With transition-state theory on r2SCAN+rVV10 (no better than guessing on published processes), we obtain for the initial uptake of MoO2Cl2 after the inhibitor (dimethylamino)trimethylsilane (100 Pa; a layer with a one-molecule gap in each cell wherever it stays) on bare Mo(110) versus 4H-SiC(0001), with one H on each top Si atom (precursor pressure of 10 Pa) (remark: this method missed its lab check on sticking probabilities; first steps on ideal surfaces, not a film's selectivity; the limits are for a further step that takes 1 s or no time; this approach missed its lab check on selectivity; uptake on Mo(110) may be too high) a lower limit of log10 of the uptake rate on Mo(110) over that on H-terminated SiC (400 °C) of 11.3, a lower limit of log10 of the uptake rate on Mo(110) over that on H-terminated SiC (550 °C) of 10.1, a upper limit of log10 of the uptake rate on Mo(110) over that on H-terminated SiC (400 °C) of 12.4 and a upper limit of log10 of the uptake rate on Mo(110) over that on H-terminated SiC (550 °C) of 13.2.